With r2SCAN+rVV10 and r2SCAN, we obtain for aurivilliusite (Hg₂OI) a frequency of the most intense IR-active phonon of 482 cm⁻¹, an IR intensity of the most intense mode of 825 km/mol, a combined IR intensity of all vibrational modes of 1583 km/mol and a highest polar LO phonon frequency of 531 cm⁻¹.
Calculations on PtIn6Ge2O9 (Fm-3m) with r2SCAN yield a frequency of the most intense IR-active phonon of 369 cm⁻¹, an IR intensity of the most intense mode of 8418 km/mol, a combined IR intensity of all vibrational modes of 14548 km/mol and a highest polar LO phonon frequency of 758 cm⁻¹.
With r2SCAN, we obtain for NaYSiO4 (Pnma) a frequency of the most intense IR-active phonon of 800 cm⁻¹, an IR intensity of the most intense mode of 807 km/mol, a combined IR intensity of all vibrational modes of 4640 km/mol and a highest polar LO phonon frequency of 1060 cm⁻¹.
With r2SCAN+rVV10 and r2SCAN, we obtain for InAl4Sb5 (Imm2) a frequency of the most intense IR-active phonon of 311 cm⁻¹, an IR intensity of the most intense mode of 631 km/mol, a combined IR intensity of all vibrational modes of 2068 km/mol and a highest polar LO phonon frequency of 330 cm⁻¹.
With r2SCAN and HSE06, we obtain for La₂Cu₂O₅ (C2/m) a frequency of the most intense IR-active phonon of 282 cm⁻¹, an IR intensity of the most intense mode of 1254 km/mol, a combined IR intensity of all vibrational modes of 6615 km/mol and a highest polar LO phonon frequency of 689 cm⁻¹.
With r2SCAN, we obtain for uranium dinitride (Fm-3m) a frequency of the most intense IR-active phonon of 317 cm⁻¹, an IR intensity of the most intense mode of 10114 km/mol, a combined IR intensity of all vibrational modes of 10114 km/mol and a highest polar LO phonon frequency of 588 cm⁻¹.
With r2SCAN, we obtain for Rb₂KYF₆ (P2₁/c) a frequency of the most intense IR-active phonon of 388 cm⁻¹, an IR intensity of the most intense mode of 372 km/mol, a combined IR intensity of all vibrational modes of 1927 km/mol and a highest polar LO phonon frequency of 461 cm⁻¹.
With PBEsol+U, we obtain for cochromite (cobalt chromite) a frequency of the most intense IR-active phonon of 481 cm⁻¹, an IR intensity of the most intense mode of 3499 km/mol, a combined IR intensity of all vibrational modes of 4819 km/mol and a highest polar LO phonon frequency of 672 cm⁻¹.
With r2SCAN, we obtain for K3AuGe4 (Pmmn) a frequency of the most intense IR-active phonon of 109 cm⁻¹, an IR intensity of the most intense mode of 124 km/mol, a combined IR intensity of all vibrational modes of 469 km/mol and a highest polar LO phonon frequency of 264 cm⁻¹.
With r2SCAN and PBEsol+U, we obtain for silver chromium diselenide (R3m) a frequency of the most intense IR-active phonon of 250 cm⁻¹, an IR intensity of the most intense mode of 443 km/mol, a combined IR intensity of all vibrational modes of 571 km/mol and a highest polar LO phonon frequency of 288 cm⁻¹.
With r2SCAN, we obtain for Ruddlesden-Popper SrSm₂Al₂O₇ a frequency of the most intense IR-active phonon of 460 cm⁻¹, an IR intensity of the most intense mode of 2969 km/mol, a combined IR intensity of all vibrational modes of 9636 km/mol and a highest polar LO phonon frequency of 776 cm⁻¹.
Calculations on BaCu₂(AsO₄)₂ (P2₁/c) with r2SCAN and HSE06 yield a frequency of the most intense IR-active phonon of 773 cm⁻¹, an IR intensity of the most intense mode of 1369 km/mol, a combined IR intensity of all vibrational modes of 6997 km/mol and a highest polar LO phonon frequency of 880 cm⁻¹.
With r2SCAN, we obtain for K₃SiF₇ (P4/mbm) a frequency of the most intense IR-active phonon of 724 cm⁻¹, an IR intensity of the most intense mode of 1092 km/mol, a combined IR intensity of all vibrational modes of 2635 km/mol and a highest polar LO phonon frequency of 800 cm⁻¹.
With r2SCAN+U and HSE06, we obtain for Mg₅NiO₆ (C2/m) a frequency of the most intense IR-active phonon of 406 cm⁻¹, an IR intensity of the most intense mode of 1670 km/mol, a combined IR intensity of all vibrational modes of 7037 km/mol and a highest polar LO phonon frequency of 703 cm⁻¹.
Calculations on LiNb3O8 (P21/c) with r2SCAN yield a frequency of the most intense IR-active phonon of 569 cm⁻¹, an IR intensity of the most intense mode of 2647 km/mol, a combined IR intensity of all vibrational modes of 20420 km/mol and a highest polar LO phonon frequency of 910 cm⁻¹.
Calculations on chalcostibite copper antimony disulfide (Pnma) with r2SCAN+rVV10 and r2SCAN yield a frequency of the most intense IR-active phonon of 204 cm⁻¹, an IR intensity of the most intense mode of 638 km/mol, a combined IR intensity of all vibrational modes of 1332 km/mol and a highest polar LO phonon frequency of 348 cm⁻¹.
Calculations on CaZn₂F₆ (P-31m) with r2SCAN yield a frequency of the most intense IR-active phonon of 332 cm⁻¹, an IR intensity of the most intense mode of 1053 km/mol, a combined IR intensity of all vibrational modes of 2122 km/mol and a highest polar LO phonon frequency of 491 cm⁻¹.
With r2SCAN, we obtain for Ba3Bi2(PO4)4 (C2/c) a frequency of the most intense IR-active phonon of 879 cm⁻¹, an IR intensity of the most intense mode of 2210 km/mol, a combined IR intensity of all vibrational modes of 17256 km/mol and a highest polar LO phonon frequency of 1183 cm⁻¹.
With r2SCAN+rVV10 and r2SCAN, we obtain for Zn₂SnSe₄ (I-4) a frequency of the most intense IR-active phonon of 185 cm⁻¹, an IR intensity of the most intense mode of 316 km/mol, a combined IR intensity of all vibrational modes of 1152 km/mol and a highest polar LO phonon frequency of 260 cm⁻¹.
Calculations on orthorhombic strontium stannate (Pnma) with r2SCAN yield a frequency of the most intense IR-active phonon of 625 cm⁻¹, an IR intensity of the most intense mode of 470 km/mol, a combined IR intensity of all vibrational modes of 3678 km/mol and a highest polar LO phonon frequency of 729 cm⁻¹.
With r2SCAN, we obtain for barium tetragermanate-type BaSi₄O₉ (P321) a frequency of the most intense IR-active phonon of 754 cm⁻¹, an IR intensity of the most intense mode of 2032 km/mol, a combined IR intensity of all vibrational modes of 11348 km/mol and a highest polar LO phonon frequency of 1105 cm⁻¹.
With r2SCAN, we obtain for Ba₂Cu₃VS₆ (C2/c) a frequency of the most intense IR-active phonon of 487 cm⁻¹, an IR intensity of the most intense mode of 474 km/mol, a combined IR intensity of all vibrational modes of 2764 km/mol and a highest polar LO phonon frequency of 499 cm⁻¹.
Calculations on Sr4Zr4O11 (P1) with r2SCAN yield a frequency of the most intense IR-active phonon of 490 cm⁻¹, an IR intensity of the most intense mode of 2510 km/mol, a combined IR intensity of all vibrational modes of 28270 km/mol and a highest polar LO phonon frequency of 782 cm⁻¹.
With r2SCAN, we obtain for Sr₂(PO₄)I (P2₁/c) a frequency of the most intense IR-active phonon of 1007 cm⁻¹, an IR intensity of the most intense mode of 794 km/mol, a combined IR intensity of all vibrational modes of 3924 km/mol and a highest polar LO phonon frequency of 1119 cm⁻¹.